{"formula": "clean Rh(111)", "case": "C atom (bonded to H, 2 C and Ru; C-C 1.41 to 1.43 Å, C-Ru 2.28 Å; one of 3 alike) of intact adsorbed Ru(EtCp)2, surface coverage 1.01 nm⁻²", "xc": "RPBE ΔSCF on r²SCAN+rVV10 geometries", "remark": "its lab check passed, but had no case like this; partly dissociated, with a bond stretched by over 18%", "Fermi-referenced C 1s XPS binding energy calibrated to a single measured peak [eV]": 284.60}
{"formula": "CO_ad → Cad + O_ad on the (10-15) surface of Ru", "xc": "optB88-vdW//rev-vdW-DF2", "remark": "the same calculation in rev-vdW-DF2 missed its lab check", "reaction barrier measured from the adsorbed reactant [eV]": 0.90, "apparent activation energy relative to the gas-phase reactant [eV]": -1.13}
{"formula": "amorphous InGaZnO4 of low density (5.53 g/cm³)", "case": "Zn atom (bonded to 4 O; 3.64 Å from the defect) at an O vacancy (charge 0; the missing O was bonded to 3 In; nearest metals In at 1.8 Å, In at 2.3 Å, In at 2.3 Å, Ga at 3.6 Å and Zn at 3.6 Å)", "xc": "HSE06 on r²SCAN geometries", "remark": "such values missed their lab check; a learned potential made the glass; the sign means little, as η is near 1", "nuclear quadrupole coupling constant C_Q of ⁶⁷Zn [MHz]": -35.1}
{"formula": "two-atom system of uncharged Na and K in free space", "case": "lowest state found, positive when the dipole vector (− to +) points toward K", "xc": "scalar-relativistic r²SCAN", "dipole moment with the atoms 0.125 Å apart [D]": 4.33, "dipole moment with the atoms 0.15 Å apart [D]": 4.28, "dipole moment with the atoms 0.2 Å apart [D]": 4.35, "dipole moment with the atoms 0.25 Å apart [D]": 4.25, "dipole moment with the atoms 0.3 Å apart [D]": 1.40, "dipole moment with the atoms 0.35 Å apart [D]": 0.25}
{"formula": "zinc blende GaAs", "case": "O dopant on an As site (O(As)), charge state -1, off-center O, free-carrier scattering neglected, defect concentration 1×10²⁰ cm⁻³, 300 K, RTA", "xc": "HSE06 (partly with r²SCAN force constants) + T-matrix and Boltzmann transport", "remark": "the same calculation in r2SCAN missed its lab check on dopants that give free carriers; the defect's scattering is probably a little low; from a small supercell, whose images affect the defect strongly", "phonon frequency at 50% thermal conductivity accumulation [THz]": 2.0, "phonon mean-free-path threshold below which 50% of heat conduction occurs [nm]": 42}
{"formula": "a-GaZnO (Ga:Zn = 5:1)", "case": "Zn atom (neighbours O at 1.91, 2.00, 2.06, 2.16 and 2.34 Å; nearest metal Ga at 2.81 Å; 6.13 Å from the defect) at an O vacancy holding one H (charge 0; as H on metal; the missing O was bonded to 3 Ga; nearest metals Ga at 1.8 Å, Ga at 1.9 Å, Ga at 2.3 Å, Ga at 2.9 Å and Ga at 3.3 Å)", "xc": "LAK on r²SCAN geometries", "remark": "a learned potential made the glass; this form is never the stable one in HSE06", "Ns↑ − Ns↓ in the atom's PAW sphere [electrons]": 0.008, "p contribution to the atom's net spin in its projector augmented-wave (PAW) sphere [electrons]": 0.004, "l = 2 spin population in the atom's PAW augmentation sphere [electrons]": 0.002}
{"formula": "the gas-phase dissociation HCOOMe⁻ (in loosely held pieces) → O2CH⁻ + CH3", "case": "parent molecule: methyl formate", "xc": "ωB97M-V//ωB97X-D3(BJ)", "remark": "not checked against measurements; the ion is at best metastable", "0 K dissociation energy [eV]": 0.16}
{"formula": "monoclinic Al7BN8", "sg": "Cm", "case": "Sn dopant on a B site (Sn(B)), ordered alloy", "xc": "DD-RSH-CAM", "remark": "this method missed its lab check", "upper limit of the stable charge-state range [e]": 1, "minimum stable charge q_min [e]": -1}
{"formula": "otherwise H-covered Si(001)-2×1, with one Sb atom in the nearest like top site that isn't bonded to the site", "case": "reaction Cl* + H* → HCl(g) (recombinative desorption) at the two atoms of one dimer (Si-Cl and Si-H), no H on Sb, 2.36 nm² cell", "xc": "transition-state theory on HSE06-D3(BJ)//r²SCAN+rVV10", "remark": "r2SCAN+rVV10 missed its lab check on barriers; the products lie above the transition state; the saddle may be that of another motion", "log10 k (k in s⁻¹) at 400 °C": -5.6, "log10 k (k in s⁻¹) at 600 °C": -0.9, "log10 k (k in s⁻¹) at 800 °C": 2.1, "log10 k (k in s⁻¹) at 1000 °C": 4.1}
{"formula": "one Cr atom on a free-standing trigonal-prismatic (1H) TaS2 monolayer lacking one S atom in the upper face and the S atom directly beneath it", "case": "transition-state structure for through-plane migration across the sheet", "xc": "rev-vdW-DF2", "d⊥ from the sheet mid-plane [Å]": 0.00, "net Bader charge of Cr [e]": 0.07, "Hirshfeld atomic spin moment, Cr [μ_B]": 1.86, "net spin magnetization [μ_B]": 2.22, "shortest Cr–Ta interatomic distance [Å]": 2.29, "shortest Cr–S interatomic distance [Å]": 2.56}
{"formula": "the reaction CCO* → C2* + O* on Mo(110) precovered with 10.7 O per nm²", "case": "1.12 nm² cell", "xc": "RPBE//rev-vdW-DF2", "remark": "the layer rearranges into a higher form than its reference, and a lower one may exist; the layer has a lower arrangement that the search missed; the barrier may be too high, as the path starts above the reactants' lowest state", "transition-state energy relative to the separately adsorbed products [eV]": 2.23}
{"formula": "In_i in amorphous Si2N2O", "case": "average of the lowest-energy sites of the cells", "xc": "HSE06 on r²SCAN geometries", "remark": "not checked against measurements; a learned potential made the glass; the guest binds to a flaw of the glass in some cells", "(3+/2+) thermodynamic transition level above the valence band edge [eV]": 0.26, "(2+/1+) thermodynamic transition level above the valence band edge [eV]": 0.52}
{"formula": "N-site-doped GaN (P63mc, [Se]/([Se]+[N]) = 2.78%, N_Se = 1.2×10²¹ cm⁻³)", "case": "neutral dopants in a periodic supercell, undoped r2SCAN lattice parameters, without SOC", "xc": "r2SCAN", "remark": "not checked against measurements", "M_rms·V_cell for dopant scattering of electrons (q = 0.61 Å⁻¹, states 1.21 eV from Ec) [eV Å³]": 52}
{"formula": "cubic HfC", "sg": "Fm-3m", "case": "Cu diffusion via vacancies, Hf-site substitutional–vacancy pair, vacancy also on the Hf site", "xc": "PBEsol on r²SCAN geometries", "remark": "the same calculation in r2SCAN missed its lab check; a lower path may be missing", "activation energy of diffusion at a fixed vacancy concentration [eV]": 2.06}
{"formula": "sinoite (Si2N2O)", "case": "O-on-N antisite (O(N)), charge -2, spin 1/2, about C1 symmetry, nucleus: O with 2 Si at 1.61 to 1.71 Å, 3.65 Å from the atom with the most spin", "xc": "r²SCAN on HSE06 geometries", "remark": "this charge is never the stable one", "¹⁷O quadrupole coupling constant [MHz]": -5.74, "Voronoi atomic spin population ρ [electrons]": 0.021}
{"formula": "SiF4/MgO(100), clean surface", "case": "non-dissociative adsorption, θ = 0.71 nm⁻²", "xc": "rev-vdW-DF2//r²SCAN+rVV10", "remark": "not checked against measurements", "ΔE_ads (negative means binding) [eV]": -1.49}
{"formula": "t-phase ZrO2 (P42/nmc) with 12.5% Bi (cation-site basis) and 3.12% compensating O vacancies (O-site basis)", "case": "fully relaxed, single Zr28Bi4O62 SQS", "xc": "r²SCAN+rVV10", "remark": "this method missed its lab check", "ΔE relative to the polar Pca2_1 phase [meV per formula unit]": -24.7}
{"formula": "an isolated pair of neutral Ni and Au atoms", "case": "lowest electronic state found, spin-unrestricted", "xc": "scalar-relativistic r²SCAN", "number of unpaired electrons (nα − nβ) at r = 1.4 Å": 1, "number of unpaired electrons (nα − nβ) at r = 1.5 Å": 1, "number of unpaired electrons (nα − nβ) at r = 1.6 Å": 1, "number of unpaired electrons (nα − nβ) at r = 1.8 Å": 1, "number of unpaired electrons (nα − nβ) at r = 2 Å": 1, "number of unpaired electrons (nα − nβ) at r = 2.2 Å": 1}
{"formula": "planar-constrained hexagonal h-Al0.67Sc0.33N with 8.33% of the cations replaced by La", "case": "epitaxially strained to the (0001) plane of the wurtzite phase at -1% biaxial strain, single Al28Sc16La4N48 SQS", "xc": "r²SCAN+rVV10", "remark": "not checked against measurements", "a [Å]": 3.296, "c lattice parameter [Å]": 4.726}
{"formula": "gas-phase reaction LaCp2Br → LaCp2 + Br", "xc": "ωB97M-V//PBE0-D3(BJ)", "remark": "not checked against measurements", "bond dissociation enthalpy at 298 K [kJ/mol]": 467.1, "reaction Gibbs free energy at 298 K and 1 bar [kJ/mol]": 435, "reaction Gibbs free energy at 500 K and 1 bar [kJ/mol]": 412, "reaction Gibbs free energy at 700 K and 1 bar [kJ/mol]": 388}
{"formula": "clean W(110)", "case": "ordered monolayer of the alkyne C6H10 (R-C≡CH → RCC* + ½ H2, R = butyl), grafting density 4.72 molecules/nm², 1 per simulation cell", "xc": "rev-vdW-DF2", "remark": "this kind of calculation missed its lab check; such changes were mostly too negative", "coating-induced work function change [eV]": -1.14}
{"formula": "Ge(110) surface with H termination", "case": "reaction Si3H8(g) + H* → SiH3* + Si2H6(g) (exchange with a surface group; the two bonds swap partners) at a surface Ge atom, surface supercell of 1.36 nm²", "xc": "transition-state theory on RPBE//r²SCAN+rVV10", "remark": "not checked against measurements; a lower path may exist", "log rate (base 10, s⁻¹ per free site) with the gas at 1 Torr as the initial state, at 300 °C": -21.1, "log rate (base 10, s⁻¹ per free site) with the gas at 1 Torr as the initial state, at 400 °C": -17.8, "log rate (base 10, s⁻¹ per free site) with the gas at 1 Torr as the initial state, at 500 °C": -15.3}
{"formula": "monoclinic ZrO2", "case": "Si–C complex (Si(Zr)–C(O)), charge +2, at a 3-fold site of O, C1 symmetry, atom: the defect's C, with 2 O, 1 Si and 1 Zr as neighbours", "xc": "r2SCAN", "Einstein wavenumber ν̃_E in the stiffest direction with the remaining atoms held fixed [cm^-1]": 903, "middle principal Einstein frequency of the atom with the rest of the lattice held fixed [cm^-1]": 715, "lowest vibrational wavenumber from the single-atom partial Hessian (all other atoms frozen) [cm^-1]": 604}
{"formula": "reaction Ta(CH3)3Cl2(g) + 5 SiH2I2(g) → TaSi2(s) + 5/2 SiI4(g) + 1/2 SiCl2(g) + 3 H2(g) + 3 CH4(g) + HCl(g)", "xc": "CCSD(T) with measured sublimation enthalpies and rev-vdW-DF2's formation energy of the solid", "298 K reaction enthalpy [eV]": -2.90}
{"formula": "epsilon-TiH2", "sg": "I4/mmm", "case": "at the r2SCAN equilibrium geometry", "xc": "LAK + Boltzmann transport with a constant relaxation time", "remark": "the same calculation in r2SCAN missed its lab check on Hall coefficients for a constant mean free path", "weak-field ordinary Hall coefficient at 295 K with the magnetic field along the a axis [×10⁻¹⁰ m³/C]": -3.28, "normal Hall coefficient at 295 K in a weak magnetic field parallel to c (negative for n-type conduction) [×10⁻¹⁰ m³/C]": -7.14, "ordinary Hall coefficient R0 in the weak-field limit at 295 K, averaged over directions (negative for electron-like carriers) [×10⁻¹⁰ m³/C]": -4.57}
{"formula": "hydroxylated (101) face of α-cristobalite SiO2 with 4.9 OH nm⁻² present as single silanols", "case": "band of the bend of CH bonded to two C and Ru (mixed with the C-C stretch of CH bonded to two C and Ru; the 4th highest in wavenumber of 5 such; 2 modes per cell) at the reacting site after the step O-H* + RuCp2 → O-Ru(C5H5)* + CpH, simulation cell of 1.6 nm²", "xc": "r²SCAN+rVV10", "remark": "such values missed their lab check in r2SCAN+rVV10; the product may have lower forms", "intensity-weighted harmonic frequency ΣI_iω_i/ΣI_i [cm^-1]": 990, "harmonic wavenumber ν̃ of the deuterated analogue (D instead of H) [cm^-1]": 767}
{"formula": "gaseous IrCp(C2Me2)⁺", "case": "doublet, cation of: (2-butyne)(cyclopentadienyl)iridium", "xc": "ωB97X-D3(BJ)", "zero-point vibrational energy (ZPVE) [eV]": 4.697}
{"formula": "reaction Hf(N(CH3)2)2* + H* → Hf(N(CH3)2)* + HN(CH3)2* on Si-terminated HfSi(210) (axes b < c < a)", "xc": "rev-vdW-DF2", "remark": "this method puts whole depositions too far uphill", "reaction energy with each species adsorbed separately [eV]": 0.65}
{"formula": "hexagonal GaN", "sg": "P63mc", "case": "wurtzite-type, uniaxial deformation normal to (11-20) without Poisson relaxation", "xc": "PBEsol", "true stress at 18% tensile strain [GPa]": 36.9, "true stress at 21% tensile strain [GPa]": 38.5, "true stress at 24% tensile strain [GPa]": 39.2, "true stress at 27% tensile strain [GPa]": 39.0, "true stress at 30% tensile strain [GPa]": 38.1}
{"formula": "gas-phase reaction AuMe3(PMe3) + NH3 → AuMe2(NH2)(PMe3) + CH4", "xc": "ωB97M-V//PBE0-D3(BJ)", "remark": "not checked against measurements", "enthalpy of reaction at 298 K [kJ/mol]": -5.3, "reaction Gibbs free energy at 298 K and 1 bar [kJ/mol]": -5, "reaction Gibbs free energy at 500 K and 1 bar [kJ/mol]": -5, "reaction Gibbs free energy at 700 K and 1 bar [kJ/mol]": -4}
{"formula": "Bi-substituted polar orthorhombic HfO2 with Bi on 12.5% of cation sites and 3.12% of the O sites vacant to compensate it", "case": "fully relaxed, single Hf28Bi4O62 SQS", "xc": "PBEsol", "remark": "not checked against measurements", "ε∞ (mean)": 5.36}
{"formula": "polar Pca2₁ phase of Hf0.5Zr0.5O2 with 3.12 cat.% Sc and 3.12 cat.% Ta", "case": "zero stress, single Hf15Zr15ScTaO64 SQS cell, homogeneous polarization switching with polar and spacer layers interchanged", "xc": "r²SCAN+rVV10", "mean displacement of the anion sublattice relative to the cation sublattice [Å]": 0.571, "effective charge of an anion over its travel [e]": -1.96}